DFT results

ωB97M-V//ωB97X-D3(BJ) run on gaseous Si(iBu)Cl3, name: trichloro(isobutyl)silane finished: adiabatic electron affinity = 0.28 eV
B2GP-PLYP-D3(BJ)//ωB97X-D3(BJ) run on gaseous Si(allyl)F3, name: (allyl)trifluorosilane (remark: not checked against measurements; the ion is at best metastable) finished: adiabatic electron affinity = -0.85 eV, vertical electron detachment energy of the anion = 2.51 eV
ωB97M-V//ωB97X-D3(BJ) run on gaseous CHCl3, name: trichloromethane (remark: not checked against measurements) finished: EA (adiabatic, anion made up of loosely associated fragments) = 0.98 eV
PBE0-D3(BJ)//ωB97X-D3(BJ) run on gaseous BMe2(NCO), name: (isocyanato)dimethylborane (remark: not checked against measurements; the ion is at best metastable) finished: adiabatic electron affinity = -0.26 eV, vertical electron detachment energy of the anion = 1.33 eV
r²SCAN-D4//ωB97X-D3(BJ) run on gaseous COF2, name: carbonyl fluoride (remark: not checked against measurements) finished: adiabatic electron affinity = 0.20 eV, vertical electron detachment energy of the anion = 2.08 eV
r²SCAN-D4//ωB97X-D3(BJ) run on gaseous SiH2(nBu), name: butyldihydridosilicon (remark: this method's mean absolute error is over its lab check's limit) finished: adiabatic electron affinity = 1.12 eV
CCSD(T)//ωB97X-D3(BJ) run on gaseous ZnH(OiPr), name: hydrido(isopropoxo)zinc (remark: not checked against measurements; the ion is at best metastable) finished: adiabatic electron affinity = -0.06 eV, vertical electron detachment energy of the anion = 0.87 eV
ωB97M-V//ωB97X-D3(BJ) run on gaseous NbCl3(NCO), name: trichloro(isocyanato)niobium (remark: not checked against measurements) finished: adiabatic electron affinity = 2.70 eV
PBE0-D3(BJ)//ωB97X-D3(BJ) run on gaseous SeMe(NHMe), name: methyl(methylamido)selenium (remark: not checked against measurements; the ion is at best metastable) finished: EA (adiabatic, anion made up of loosely associated fragments) = -0.03 eV, anion VDE (anion is a weakly bound complex of fragments) = 2.12 eV
ωB97M-V//ωB97X-D3(BJ) run on gaseous TaF4(thf), name: tetrafluoro(tetrahydrofuran)tantalum (remark: not checked against measurements) finished: EA (adiabatic, anion made up of loosely associated fragments) = 1.30 eV
B2GP-PLYP-D3(BJ)//ωB97X-D3(BJ) run on gaseous ZrI, name: zirconium monoiodide (remark: not checked against measurements; a ground state's spin is unsure; spin-contaminated) finished: adiabatic electron affinity = 1.18 eV
CCSD(T)//ωB97X-D3(BJ) run on gaseous ZrCl2I, name: dichloroiodozirconium (remark: not checked against measurements; a ground state's spin is unsure) finished: adiabatic electron affinity = 1.52 eV
r²SCAN-D4//ωB97X-D3(BJ) run on gaseous RhCp(NMe3), name: (cyclopentadienyl)(trimethylamine)rhodium (remark: not checked against measurements; a ground state's spin is unsure; the ion is at best metastable; a dipole-bound anion wouldn't show in this basis) finished: adiabatic electron affinity = 0.08 eV
r²SCAN-D4//ωB97X-D3(BJ) run on gaseous Al(NEt2)3, name: tris(diethylamido)aluminium (remark: not checked against measurements; the ion is at best metastable) finished: adiabatic electron affinity = 0.02 eV, vertical electron detachment energy of the anion = 0.91 eV
ωB97M-V//ωB97X-D3(BJ) run on gaseous SiCl(OMe)3, name: chlorotrimethoxysilane (remark: not checked against measurements; the ion is at best metastable) finished: adiabatic electron affinity = -0.79 eV, vertical electron detachment energy of the anion = 1.94 eV
ωB97M-V//ωB97X-D3(BJ) run on gaseous Si(tBu)Cl, name: (tert-butyl)chlorosilicon (remark: not checked against measurements) finished: adiabatic electron affinity = 0.89 eV
CCSD(T)//ωB97X-D3(BJ) run on gaseous ZnEt(NMe2), name: (dimethylamido)(ethyl)zinc (remark: not checked against measurements; the ion is at best metastable) finished: adiabatic electron affinity = -0.30 eV, vertical electron detachment energy of the anion = 0.64 eV
r²SCAN-D4//ωB97X-D3(BJ) run on gaseous Nb(NH2)4, name: tetraamidoniobium (remark: not checked against measurements; a ground state's spin is unsure; the ion is at best metastable) finished: adiabatic electron affinity = -0.37 eV, vertical electron detachment energy of the anion = 0.65 eV
B2GP-PLYP-D3(BJ)//ωB97X-D3(BJ) run on gaseous Cu(NH3), name: amminecopper (remark: not checked against measurements; the ion is at best metastable) finished: adiabatic electron affinity = 0.31 eV, vertical electron detachment energy of the anion = 0.35 eV
B2GP-PLYP-D3(BJ)//ωB97X-D3(BJ) run on gaseous ZnMe(NMe2), name: (dimethylamido)(methyl)zinc (remark: not checked against measurements; the ion is at best metastable) finished: adiabatic electron affinity = -0.33 eV, vertical electron detachment energy of the anion = 0.56 eV
ωB97M-V//ωB97X-D3(BJ) run on gaseous WF4(OiPr), name: tetrafluoro(isopropoxo)tungsten (remark: not checked against measurements) finished: adiabatic electron affinity = 1.77 eV
ωB97M-V//ωB97X-D3(BJ) run on gaseous TaCl3(NHMe), name: trichloro(methylamido)tantalum (remark: not checked against measurements; a ground state's spin is unsure; spin-contaminated) finished: adiabatic electron affinity = 1.34 eV
r²SCAN-D4//ωB97X-D3(BJ) run on gaseous AlEt3, name: triethylaluminium (remark: not checked against measurements; the ion is at best metastable) finished: adiabatic electron affinity = 0.20 eV, vertical electron detachment energy of the anion = 0.87 eV
B2GP-PLYP-D3(BJ)//ωB97X-D3(BJ) run on gaseous ZnMe(NEtMe), name: (ethylmethylamido)(methyl)zinc (remark: not checked against measurements; the ion is at best metastable) finished: adiabatic electron affinity = -0.39 eV, vertical electron detachment energy of the anion = 0.58 eV